DFT results

## Cs6TaNbPo8 in P-43m
LAK results
remark: doubtful: it includes the strain energy of another functional's geometry
energy of mixing ΔE_mix (reference states: Cs3TaPo4 and Cs3NbPo4, both in space group I-43m): 0.019 meV/atom